Computed values

At the MACE-MPA-0 (machine-learned potential) level, cubic Ba2TiSnSe6 in Fm-3m shows a lowest optical phonon at the zone centre (negative if imaginary) of -92.27 cm⁻¹.